First-principles data

Task: estimate the DFT (PBE) result for Y-123 (YBa2Cu3O7) (remark: doubtful).
Answer: D(E) averaged from about 0.4 eV below to about 0.4 eV above EF 0.334 states/eV per atom

Task: estimate the PBE+D3(BJ) result for a neutral Te_Pt center (site 1 of 4) in Pt4Se5Te3 (space group No. 156) (36-atom supercell) (remark: doubtful: the average over energy may be far from the value at the Fermi level itself, and can even change the other way).
Answer: D(E) averaged from about 0.4 eV below to about 0.4 eV above EF 0.341 states/eV per atom

Task: estimate the r2SCAN meta-GGA result for a Mo_Mn center in manganese aluminum boride MAB phase (25% Mo substitution).
Answer: D(E) averaged from about 0.4 eV below to about 0.4 eV above EF 0.524 states/eV per atom, degree of spin polarisation around EF -33.15 %, net spin magnetization integrated over the cell 6.518 μ_B and highest spin moment of any atom 2.504 μ_B

Q: What does SCAN give for a neutral Va_Mo center (site 2 of 2) in Mo2VReS8 (space group No. 25) (24-atom supercell) (remark: doubtful)?
A: The D(E) averaged from about 0.4 eV below to about 0.4 eV above EF is 0.392 states/eV per atom.

Q: What does r²SCAN+D3(BJ)-ATM give for Hf5NbCN5 (space group No. 156)?
A: The D(E) averaged from about 0.4 eV below to about 0.4 eV above EF is 0.287 states/eV per atom.

Q: What does DFT-LDA give for a neutral O_i center in NiAs-type SnCu (32-atom supercell)?
A: The D(E) averaged from about 0.4 eV below to about 0.4 eV above EF is 0.312 states/eV per atom.

Q: What does r²SCAN+D3(BJ)-ATM give for a neutral Vac_Sn center in Ag6InSn (space group No. 25) (32-atom supercell)?
A: The D(E) averaged from about 0.4 eV below to about 0.4 eV above EF is 0.249 states/eV per atom.

Task: estimate the DFT (PBE) result for N substituting for O (next to 1 Ir and 2 Ti) in TiIrO4 (space group Pmmm) (1 in 16).
Answer: D(E) averaged from about 0.4 eV below to about 0.4 eV above EF 0.345 states/eV per atom

Q: What does DFT (PBE) give for a Pd_Ni center (next to 12 Ni) in Ni7Pt (space group No. 225) (substituted fraction x = 1/28)?
A: The D(E) averaged from about 0.4 eV below to about 0.4 eV above EF is 1.527 states/eV per atom, the degree of spin polarisation around EF is -64.01 %, the net spin magnetization integrated over the cell is 19.42 μ_B and the highest spin moment of any atom is 0.816 μ_B.

Task: estimate the DFT (PBEsol) result for Ta2AsP (space group No. 44).
Answer: D(E) averaged from about 0.4 eV below to about 0.4 eV above EF 0.194 states/eV per atom

Task: estimate the DFT (PBEsol) result for an Au_Hg center in HgZnSeTe (space group No. 160) (25% Au substitution).
Answer: D(E) averaged from about 0.4 eV below to about 0.4 eV above EF 0.179 states/eV per atom

Task: estimate the RPBE result for VCr (space group No. 221).
Answer: D(E) averaged from about 0.4 eV below to about 0.4 eV above EF 0.895 states/eV per atom

Q: What does r2SCAN meta-GGA give for a neutral Vac_Rh center in fcc rhodium (27-atom supercell)?
A: The D(E) averaged from about 0.4 eV below to about 0.4 eV above EF is 1.408 states/eV per atom.

Q: What does DFT (PBEsol) give for CaAl2CGe (space group No. 156)?
A: The D(E) averaged from about 0.4 eV below to about 0.4 eV above EF is 0.188 states/eV per atom.

Task: estimate the r2SCAN meta-GGA result for SnSi5C2 (space group No. 111).
Answer: D(E) averaged from about 0.4 eV below to about 0.4 eV above EF 0.330 states/eV per atom and ω_max(Γ) of the simulation cell 821.5 cm^-1

Q: What does PBE+D3(BJ) give for an Al_W center (next to 3 S and 3 Se) in NbW2S4Se2 (space group No. 8) (16.7% Al substitution) (remark: doubtful: the average over energy may be far from the value at the Fermi level itself, and can even change the other way)?
A: The D(E) averaged from about 0.4 eV below to about 0.4 eV above EF is 0.331 states/eV per atom.